Ga dangling bond (backed by two As and one O) with added Cl near the interface of Al2O3 on Ga-terminated GaAs(001), 0.7 Å beneath interface 1 in GaAs, upper cation-terminated (001) GaAs–Al₂O₃ interface by HISS (remark: one site in one model; shallow levels aren't counted; a lower structure may be missing; the passivant also bonds to other atoms) → stable charge across the gap of GaAs 0.00 e